At the PBEsol level, the Pd-Cd-In compound Pd₁₀CdIn in C2/m (remark: doubtful: it relaxed to a cell whose proportions differ from the given one's by over 8%) shows a DOS within ~0.4 eV of EF of 0.938 states/eV per atom, a polycrystalline shear modulus in the Voigt-Reuss-Hill approximation of 56.21 GPa, a VRH Young's modulus of 152.9 GPa, a maximum zone-centre vibrational frequency of the computational cell of 221.0 cm⁻¹, a ΔH_mix relative to Pd₅In (Cmmm) and Pd₅Cd (Cmmm) of -2.332 meV per atom and a νH of 0.360. When Pt3Co (Pm-3m) is measured, the ordered moment is 1.64 μB (Cu3Au type, for Co, atomically ordered). At the OFR2 level, the Pt-Co compound Pt₃Co in Pm-3m shows a DOS within ~0.4 eV of EF of 0.991 states/eV per atom, a spin polarization near EF of -24.72 % and a largest on-site spin moment of 2.124 μ_B. At the r²SCAN-L level, the Mg-In-Zr-Au compound MgInZr₈Au₂ in I4/mmm shows a DOS within ~0.4 eV of EF of 0.854 states/eV per atom. According to r²SCAN, niobium indium carbide in R3m has a DOS within ~0.4 eV of EF of 0.381 states/eV per atom. At the PBEsol level, niobium(IV) oxide in C2/m shows a DOS within ~0.4 eV of EF of 0.388 states/eV per atom. According to PBEsol, PtSTe₃Zr in Pm has a DOS within ~0.4 eV of EF of 0.279 states/eV per atom. According to r²SCAN+SOC, the Hf-Zr-Cu compound HfZr₂Cu in P4/mmm has a DOS within ~0.4 eV of EF of 0.847 states/eV per atom. At the MVS level, 4Hb-tantalum(IV) sulfide (-1% (0001) biaxial strain) shows a DOS within ~0.4 eV of EF of 0.487 states/eV per atom. According to OFR2, Ta2NbN3 in P-62c has a DOS within ~0.4 eV of EF of 0.130 states/eV per atom. At the MS-B86bl level, ordered Cu₂Al₀.₅Ga₀.₅S₃ in Cm (+2.4% (001) biaxial strain) shows a DOS within ~0.4 eV of EF of 0.542 states/eV per atom. At the PBEsol level, Ta4CoSi in I422 shows a DOS within ~0.4 eV of EF of 0.833 states/eV per atom, a maximum zone-centre vibrational frequency of the computational cell of 429.0 cm⁻¹ and a ΔH_mix relative to Ta₂Si (I4/mcm) and Ta₂Co (I4/mcm) of -30.93 meV per atom. At the r²SCAN level, the Pd-Cu-In compound PdCuIn₂ in P-3m1 shows a DOS within ~0.4 eV of EF of 0.408 states/eV per atom and a maximum zone-centre vibrational frequency of the computational cell of 219.6 cm⁻¹. At the HSE12s level, Sr2CdAgIn2 in Cm shows a DOS within ~0.4 eV of EF of 0.368 states/eV per atom and a ΔH_mix relative to SrAgIn (Imm2) and SrCdIn (Imm2) of -5.535 meV per atom. At the vdW-DF2 level, FeSi in Pm-3m shows a DOS within ~0.4 eV of EF of 0.506 states/eV per atom. At the PBEsol level, La6SbPSe4 in C2/m (on the lattice of La6AsPSe4) shows a DOS within ~0.4 eV of EF of 0.473 states/eV per atom. According to HSEsol, the Y-Hf-Ru-Ir compound Y₂Hf₂Ru₃Ir in I4mm has a DOS within ~0.4 eV of EF of 0.212 states/eV per atom and a ΔH_mix relative to YHfIr₂ (P4/mmm) and YHfRu₂ (P4/mmm) of -46.32 meV per atom. According to HSE12s, yttrium bismuth oxide (Y₃BiO) in Pm-3m has a DOS within ~0.4 eV of EF of 0.872 states/eV per atom and a maximum zone-centre vibrational frequency of the computational cell of 331.9 cm⁻¹. At the optPBE-vdW level, As₆Ge₃MgZn₂ in C2 shows a DOS within ~0.4 eV of EF of 0.157 states/eV per atom. According to PBEsol+SOC, the Fe-Pd-Pt compound Fe₂PdPt in I-4m2 has a DOS within ~0.4 eV of EF of 0.981 states/eV per atom, a largest on-site spin moment of 2.922 μ_B and a maximum on-site orbital magnetic moment (absolute value) of 0.089 μ_B. At the HSE06 level, nickel antimonide (Ni₃Sb) in P6₃/mmc shows a DOS within ~0.4 eV of EF of 0.454 states/eV per atom and a maximum zone-centre vibrational frequency of the computational cell of 257.3 cm⁻¹. According to PBEsol, the V-Cu-Ag compound V₃CuAg in Cmcm has a DOS within ~0.4 eV of EF of 0.813 states/eV per atom, a polycrystalline shear modulus in the Voigt-Reuss-Hill approximation of 56.19 GPa, a VRH Young's modulus of 152.2 GPa, a maximum zone-centre vibrational frequency of the computational cell of 310.8 cm⁻¹, a ΔH_mix relative to V₃Ag₂ (I4/mmm) and V₃Cu₂ (I4/mmm) of 48.28 meV per atom and a νH of 0.354. According to BEEF-vdW, SrCaNb2B8 in Immm has a DOS within ~0.4 eV of EF of 0.282 states/eV per atom. At the WC level, elemental tin in Fmmm shows a DOS within ~0.4 eV of EF of 0.550 states/eV per atom. According to HSE03, HfMoSn2S8 in C2/m (at 2 GPa) has a DOS within ~0.4 eV of EF of 0.340 states/eV per atom. At the r²SCAN+D3(BJ) level, Sc4Ti2MgZnN2 in I4/mmm shows a DOS within ~0.4 eV of EF of 0.566 states/eV per atom. According to AM05, ordered NiSn₁.₂₅Ge₀.₇₅ in P-43m (remark: doubtful) has a DOS within ~0.4 eV of EF of 0.371 states/eV per atom. At the SG4 level, cobalt cadmium indium germanide (Co₄CdInGe₄) in C2/m shows a DOS within ~0.4 eV of EF of 0.704 states/eV per atom. At the r²SCAN level, the Mg-In-Sc-Ni compound MgIn₃Sc₄Ni₂ in Amm2 shows a DOS within ~0.4 eV of EF of 0.647 states/eV per atom, a maximum zone-centre vibrational frequency of the computational cell of 239.2 cm⁻¹ and a ΔH_mix relative to Mg₂Sc₂Ni (I4/mmm) and In₂Sc₂Ni (I4/mmm) of -49.74 meV per atom. According to WC, LaScGa2 in Cmmm has a DOS within ~0.4 eV of EF of 0.667 states/eV per atom. According to r²SCAN+D3(BJ), AsGeTe₂Ti₂ in P-4m2 has a DOS within ~0.4 eV of EF of 0.380 states/eV per atom. According to r²SCAN, cobalt platinum silicide (Co₃PtSi₈) in Pm-3m has a DOS within ~0.4 eV of EF of 0.288 states/eV per atom and a maximum zone-centre vibrational frequency of the computational cell of 459.8 cm⁻¹. At the r²SCAN level, Ca₂In₂La₄OS in I4/mmm shows a DOS within ~0.4 eV of EF of 0.566 states/eV per atom.